{"formula": "hydrogen interstitial (H_i) in amorphous In-W oxide with In:W = 14:1", "case": "156-atom sample no. 2", "xc": "HISS + transition-state theory with r2SCAN prefactors", "remark": "a learned potential made the glass; the activation energy is too high, to judge by measurements on In-Ga-Zn oxides", "log10 of the defect diffusion coefficient in cm²/s for charge state +1 at 100 °C": -15.8, "log10 of the defect diffusion coefficient in cm²/s for charge state +1 at 200 °C": -12.7, "log10 of the defect diffusion coefficient in cm²/s for charge state +1 at 300 °C": -10.6, "log10 of the defect diffusion coefficient in cm²/s for charge state +1 at 400 °C": -9.2}
{"formula": "an O vacancy in amorphous InGaZnO4 (cooled at 270 K/ps)", "case": "168-atom sample no. 8", "xc": "r2SCAN + transition-state theory", "remark": "a learned potential made the glass; not checked against measurements; corrected for the glass's own relaxation", "log10 of the defect diffusion coefficient in cm²/s for charge state +2 at 100 °C": -16.7, "log10 of the defect diffusion coefficient in cm²/s for charge state +2 at 200 °C": -13.4, "log10 of the defect diffusion coefficient in cm²/s for charge state +2 at 300 °C": -11.4, "log10 of the defect diffusion coefficient in cm²/s for charge state +2 at 400 °C": -10.0}
{"formula": "an O vacancy in amorphous In-Ga-Zn oxide (In:Ga:Zn = 5:1:3)", "case": "168-atom sample no. 4", "xc": "HISS + transition-state theory with r2SCAN prefactors", "remark": "a learned potential made the glass; not checked against measurements; corrected for the glass's own relaxation", "log10 of the defect diffusion coefficient in cm²/s for charge state +2 at 100 °C": -25.3, "log10 of the defect diffusion coefficient in cm²/s for charge state +2 at 200 °C": -20.3, "log10 of the defect diffusion coefficient in cm²/s for charge state +2 at 300 °C": -17.0}
{"formula": "hydrogen interstitial (H_i) in amorphous Ga-Zn oxide with Ga:Zn = 2:1", "case": "168-atom sample no. 1", "xc": "DD-PBE0 + transition-state theory with r2SCAN prefactors", "remark": "a learned potential made the glass; the activation energy is too high, to judge by measurements", "log10 of the defect diffusion coefficient in cm²/s for charge state +1 at 100 °C": -17.5, "log10 of the defect diffusion coefficient in cm²/s for charge state +1 at 200 °C": -13.8, "log10 of the defect diffusion coefficient in cm²/s for charge state +1 at 300 °C": -11.5, "log10 of the defect diffusion coefficient in cm²/s for charge state +1 at 400 °C": -9.9}
{"formula": "hydrogen interstitial (H_i) in amorphous Ga2O3", "case": "180-atom sample no. 3", "xc": "HISS + transition-state theory with r2SCAN prefactors", "remark": "a learned potential made the glass; the activation energy is too high, to judge by measurements", "log₁₀(D / cm² s⁻¹) at 100 °C for EF = E_CBM, including trapping at q = -1": -20.1, "log₁₀(D / cm² s⁻¹) at 200 °C for EF = E_CBM, including trapping at q = -1": -16.2, "log₁₀(D / cm² s⁻¹) at 300 °C for EF = E_CBM, including trapping at q = -1": -13.7, "log₁₀(D / cm² s⁻¹) at 400 °C for EF = E_CBM, including trapping at q = -1": -11.9}
{"formula": "hydrogen interstitial defect in amorphous In-Ga-Zn oxide of metal composition In:Ga:Zn = 10:1:1", "case": "177-atom sample no. 1", "xc": "r2SCAN + transition-state theory", "remark": "a learned potential made the glass; the activation energy is too high, to judge by measurements", "log10 of the defect diffusion coefficient in cm²/s for charge state +1 at 100 °C": -21.0, "log10 of the defect diffusion coefficient in cm²/s for charge state +1 at 200 °C": -16.7, "log10 of the defect diffusion coefficient in cm²/s for charge state +1 at 300 °C": -13.9, "log10 of the defect diffusion coefficient in cm²/s for charge state +1 at 400 °C": -11.9}
{"formula": "hydrogen interstitial (H_i) in amorphous In-Zn oxide with In:Zn = 1:5", "case": "mean over samples", "xc": "HISS + transition-state theory with r2SCAN prefactors", "remark": "a learned potential made the glass; the activation energy is too high, to judge by measurements", "log10 of the defect diffusion coefficient in cm²/s for charge state +1 at 100 °C": -17.3}
{"formula": "hydrogen interstitial defect in amorphous In-W-Zn oxide of metal composition In:W:Zn = 3:1:2", "case": "mean over samples", "xc": "HSE06 + transition-state theory with r2SCAN prefactors", "remark": "a learned potential made the glass; the activation energy is too high, to judge by measurements on In-Ga-Zn oxides", "log₁₀(D / cm² s⁻¹) at 100 °C for EF = E_CBM, including trapping at q = -1": -21.9, "log₁₀(D / cm² s⁻¹) at 200 °C for EF = E_CBM, including trapping at q = -1": -17.5, "log₁₀(D / cm² s⁻¹) at 300 °C for EF = E_CBM, including trapping at q = -1": -14.7, "log₁₀(D / cm² s⁻¹) at 400 °C for EF = E_CBM, including trapping at q = -1": -12.7}
{"formula": "hydrogen interstitial (H_i) in amorphous Sn-Zn oxide with Sn:Zn = 1:2", "case": "154-atom sample no. 4", "xc": "HSE06 (relaxed in HSE06) + transition-state theory with r2SCAN prefactors", "remark": "a learned potential made the glass; the activation energy is too high, to judge by measurements on In-Ga-Zn oxides", "log10 of the defect diffusion coefficient in cm²/s for charge state +1 at 100 °C": -15.8, "log10 of the defect diffusion coefficient in cm²/s for charge state +1 at 200 °C": -12.9, "log10 of the defect diffusion coefficient in cm²/s for charge state +1 at 300 °C": -11.1, "log10 of the defect diffusion coefficient in cm²/s for charge state +1 at 400 °C": -9.8}
{"formula": "an O vacancy in amorphous In-Ga oxide (In:Ga = 1:5)", "case": "180-atom sample no. 7", "xc": "DD-PBE0 + transition-state theory with r2SCAN prefactors", "remark": "a learned potential made the glass; not checked against measurements", "log10 of the defect diffusion coefficient in cm²/s for charge state +2 at 100 °C": -18.5, "log10 of the defect diffusion coefficient in cm²/s for charge state +2 at 200 °C": -15.1}
{"formula": "hydrogen interstitial defect in amorphous In-Ga-Zn oxide of metal composition In:Ga:Zn = 3:1:2", "case": "168-atom sample no. 7", "xc": "r2SCAN + transition-state theory", "remark": "a learned potential made the glass; the activation energy is too high, to judge by measurements", "log10 of the defect diffusion coefficient in cm²/s for charge state +1 at 100 °C": -17.6, "log10 of the defect diffusion coefficient in cm²/s for charge state +1 at 200 °C": -14.0, "log10 of the defect diffusion coefficient in cm²/s for charge state +1 at 300 °C": -11.7, "log10 of the defect diffusion coefficient in cm²/s for charge state +1 at 400 °C": -10.0}
{"formula": "hydrogen interstitial (H_i) in amorphous In-W oxide with In:W = 5:1", "case": "165-atom sample no. 5", "xc": "DD-PBE0 + transition-state theory with r2SCAN prefactors", "remark": "a learned potential made the glass; the activation energy is too high, to judge by measurements on In-Ga-Zn oxides", "log10 of the defect diffusion coefficient in cm²/s for charge state +1 at 100 °C": -15.5, "log10 of the defect diffusion coefficient in cm²/s for charge state +1 at 200 °C": -12.5, "log10 of the defect diffusion coefficient in cm²/s for charge state +1 at 300 °C": -10.6, "log10 of the defect diffusion coefficient in cm²/s for charge state +1 at 400 °C": -9.3}
{"formula": "hydrogen interstitial defect in amorphous In-Ga-Zn oxide of metal composition In:Ga:Zn = 1:2:1", "case": "171-atom sample no. 8", "xc": "DD-PBE0 + transition-state theory with r2SCAN prefactors", "remark": "a learned potential made the glass; the activation energy is too high, to judge by measurements", "log₁₀(D / cm² s⁻¹) at 100 °C for EF = E_CBM, including trapping at q = -1": -28.6, "log₁₀(D / cm² s⁻¹) at 200 °C for EF = E_CBM, including trapping at q = -1": -22.8, "log₁₀(D / cm² s⁻¹) at 300 °C for EF = E_CBM, including trapping at q = -1": -19.1, "log₁₀(D / cm² s⁻¹) at 400 °C for EF = E_CBM, including trapping at q = -1": -16.4}
{"formula": "hydrogen interstitial defect in amorphous In-Ga-Zn oxide of metal composition In:Ga:Zn = 2:2:1", "case": "168-atom sample no. 7", "xc": "HISS + transition-state theory with r2SCAN prefactors", "remark": "a learned potential made the glass; the activation energy is too high, to judge by measurements", "log10 of the defect diffusion coefficient in cm²/s for charge state +1 at 100 °C": -16.7, "log10 of the defect diffusion coefficient in cm²/s for charge state +1 at 200 °C": -13.6, "log10 of the defect diffusion coefficient in cm²/s for charge state +1 at 300 °C": -11.5, "log10 of the defect diffusion coefficient in cm²/s for charge state +1 at 400 °C": -10.0}
{"formula": "O-vacancy defect in a-In-Ga-Zn-O of metal composition In:Ga:Zn = 5:1:6 (atomic)", "case": "162-atom sample no. 3", "xc": "HSE06 + transition-state theory with r2SCAN prefactors", "remark": "a learned potential made the glass; not checked against measurements; corrected for the glass's own relaxation", "log10 of the defect diffusion coefficient in cm²/s for charge state +2 at 100 °C": -22.9, "log10 of the defect diffusion coefficient in cm²/s for charge state +2 at 200 °C": -18.6}
{"formula": "hydrogen interstitial (H_i) in amorphous In-Ti oxide with In:Ti = 5:1", "case": "155-atom sample no. 2", "xc": "HSE06 + transition-state theory with r2SCAN prefactors", "remark": "a learned potential made the glass; the activation energy is too high, to judge by measurements on In-Ga-Zn oxides", "log10 of the defect diffusion coefficient in cm²/s for charge state +1 at 100 °C": -20.6, "log10 of the defect diffusion coefficient in cm²/s for charge state +1 at 200 °C": -16.4, "log10 of the defect diffusion coefficient in cm²/s for charge state +1 at 300 °C": -13.5, "log10 of the defect diffusion coefficient in cm²/s for charge state +1 at 400 °C": -11.5}